compound & symmetry & system & theory & remark & result \\
\hline
Si dangling bond with three N back-bonds plus an added Br atom near the interface between SiO₂ and Si₃N₄ & - & 6.8 Å into the amorphous Si3N4 from interface 1 & TASK & one site in one model; a metastable level in HSE06; the glass itself may hold the carrier; a lower structure may be missing; the passivant doesn't stay bonded at the defect; the defect moves or rebonds away from this site; a nearby site is lower; a lower state of another sort isn't counted; its rebonding leaves an atom further out short of a bond; the same calculation in HSE06 missed its lab check & transition level above valence band of amorphous Si3N4 (+2/+1) 0.64 eV \\
layered hexagonal (held flat) AlN with Mg on 16.7% of the cation sites and Si on 16.7% of the cation sites & - & clamped to the wurtzite phase's (0001) plane at -1% biaxial strain, one quasi-random Al32Mg8Si8N48 cell & r2SCAN+rVV10 & - & effective coordination number of Al 3.4; mean bond length of Al 1.803 Å; effective coordination number of Mg 3.8; mean bond length of Mg 1.944 Å; effective coordination number of Si 3.3; mean bond length of Si 1.700 Å \\
HfC (hafnium carbide) & Fm3̄m, No. 225 & Pd solute, rich limits set by the pure elements or spontaneous vacancies, ignoring other compounds & optB86b-vdW on r2SCAN geometries & the same calculation in r2SCAN missed its lab check; this route is in doubt & equilibrium activation energy of diffusion by Hf vacancies, from its most stable site (Hf-rich) 13.86 eV; equilibrium activation energy of diffusion by Hf vacancies, from its most stable site (C-rich) 10.32 eV \\
near-interface trivalent silicon (two N back bonds, one O back bond), Si₂N₂O on Si(001) & - & 3.4 Å into the amorphous Si2N2O from interface 2, total charge 0, reaction: Si• + HF → Si-F + H & LC-ωPBE & one path at one site in one model; the released atom ends up bonded, not free; an end point may not be fully relaxed; the path dips below its start; the reactants have a lower arrangement; not checked against measurements & energy of the initial state relative to the neutral dangling bond alone and HF in the gas 0.32 eV \\
H₃PO₄-mediated Si–Ge bond hydrolysis in Si(OH)₃–GeH₃ (SiGe cluster model) in water & - & 3 further explicit waters, etchant at 1 mol/L, associative path & ωB97M-V/C-PCM//B3LYP-D4 & this method missed its lab check & Gibbs energy of the reactant complex relative to the separated reactants (25 °C) 11.4 kJ/mol; Gibbs energy of the first transition state relative to the separated reactants (Si-O forms, 25 °C) 70.6 kJ/mol; Gibbs energy of the first intermediate relative to the separated reactants (adduct, 25 °C) 70.2 kJ/mol; Gibbs energy of the second transition state relative to the separated reactants (Si-Ge breaks and H transfer, 25 °C) 86.7 kJ/mol; Gibbs energy of the second intermediate relative to the separated reactants (with the bond broken and a new group on the center, 25 °C) 70.0 kJ/mol; Gibbs energy of the third transition state relative to the separated reactants (2 H transfers, 25 °C) 72.0 kJ/mol \\
amorphous In-Ga-Zn oxide (In:Ga:Zn = 5:1:6) & - & Zn atom (bonded to 4 O; 2.54 Å from the defect) at an O vacancy holding two H (charge +2; as one H on metal and a hydroxyl; the missing O was bonded to 2 In and 1 Ga; nearest metals Ga at 1.8 Å, In at 2.3 Å, In at 2.4 Å, Zn at 3.4 Å and Zn at 3.7 Å) & r²SCAN & such values missed their lab check; a learned potential made the glass & quadrupole coupling C_Q of ⁶⁷Zn -10.3 MHz; field-gradient asymmetry η 0.39 \\
perovskite BaTiO₃ with 1 Bi and 1 K for Ba per 8 formula units & - & lowest arrangement found, stress-free, space group Cm, pseudocubic axes a ≤ b ≤ c & PBEsol on r2SCAN+rVV10 geometries & not checked against measurements; functionals give different space groups & mean Born effective charge of Ba along a 2.76 e; mean Born effective charge of Ba along b 2.76 e; mean Born effective charge of Ba along c 2.92 e; mean Born effective charge of K along a 1.22 e; mean Born effective charge of K along b 1.22 e; mean Born effective charge of K along c 1.19 e \\
4H-silicon carbide & - & Ru_Si defect, on the hexagonal site of Si, net spin 1 μB at charge +1 and 0 μB at charge 0 & r²SCAN & this method missed its lab check & transition level above valence band (+1/0) 0.46 eV; transition level below conduction band (+1/0) 2.15 eV \\
F-doped 2H-WSe₂ (P63/mmc) with 2.08% of Se sites substituted (6.7×10²⁰ cm⁻³) & - & bulk layered crystal, periodic array of neutral dopants, at the undoped r2SCAN+rVV10 lattice, site symmetry m, no spin-orbit coupling & LAK on r2SCAN+rVV10 geometries & not checked against measurements; another form is close in energy, and other methods may prefer it & dopant scattering potential for electrons (rms matrix element times cell volume, between states 0.64 Å⁻¹ apart and 0.01 eV from the band edge) 33 eV Å³ \\
non-crystalline In-Zn oxide of metal composition In:Zn = 1:1 & - & Zn atom (bonded to 4 O at 1.97 to 1.99 Å), defect-free, quenched sample 7 & HSE06 on r2SCAN geometries & such values missed their lab check; a learned potential made the glass & quadrupole coupling C_Q of ⁶⁷Zn -16.0 MHz \\
Cl₂ on a Ge(100)-(2×1) slab whose dimers each hold one OH and one H, with all OH on the same side of the row & - & coverage 0.78 per nm², reacted: split into Cl (on Ge) and Cl (unbound), 1 Cl-Cl bond opened & HSE06-D3//r2SCAN+rVV10 & not checked against measurements; other products may be lower & reactive adsorption energy from the gas (negative if exothermic) -3.16 eV \\
reaction AlH2(N(CH3)3)* → AlH2* + N(CH3)3* on Al/Cu-terminated θ-CuAl2(101) & - & - & optB88-vdW//rev-vdW-DF2 & the same calculation in rev-vdW-DF2 missed its lab check & activation barrier from the adsorbed reactant 0.66 eV \\
diamond (carbon) & - & S_C–Be_C pair, in its lowest form at each charge & DD-r2SCAN & - & lowest principal value of the elastic dipole (positive if it expands the crystal) (charge 0) 24.2 eV; middle principal value of the elastic dipole (positive if it expands the crystal) (charge 0) 32.9 eV; highest principal value of the elastic dipole (positive if it expands the crystal) (charge 0) 32.9 eV \\
anatase titanium dioxide & - & F_O–Al_Ti pair, charge +1, spin 1/2, about C1 symmetry, nucleus: Ti with 6 O at 1.88 to 2.28 Å, 2.28 Å from the atom with the most spin & r2SCAN on HSE06 geometries & a lower, rearranged state exists & quadrupole coupling eQVzz/h of ⁴⁷Ti 27.5 MHz; net spin on the atom (in its Voronoi cell) -0.012 electrons \\
SiO₂(101) (α-cristobalite, 4.9 single silanols/nm²) & - & loss peak (mostly the scissor of OH2 bonded to Y) in the infrared difference spectrum (after less before, reacting groups only, field normal to the surface, 20 cm-1 line width) of the step Y-O-H* + HfCl4 → Y-O-HfCl3* + HCl (earlier: YCp3 binds at O-H and loses Cp as CpH, then H2O replaces the grafted group's Cp with OH, releasing CpH (twice)), 1.6 nm² cell & r2SCAN+rVV10 & such values missed their lab check in r2SCAN+rVV10; one OH had gained or lost an atom beforehand, which the equation doesn't show; noisy force constants; the product may have lower forms & harmonic wavenumber 1585 cm-1 \\
chlorinated monoclinic HfO₂(1̄11), with 2.3 terminal Cl and 6.9 bridging Cl per nm² & - & F atom (bonded to 2 Hf of the surface) of reacted HF (split into F (on Hf) and H (on Cl)), coverage 0.76 per nm² & HSE06 ΔSCF on r2SCAN+rVV10 geometries & its lab check passed, but had no case like this; other products may be lower & core-level F 1s binding energy (from the vacuum level of the adsorbate-free surface, calibrated to one measured line) 691.17 eV \\